Simulation summary

We ran r²SCAN+rVV10 on a pseudomorphic monolayer of Zn on Cu(111) (remark: the added element's arrangement is assumed) and found that its εd − EF of surface-layer Zn is -7.65 eV.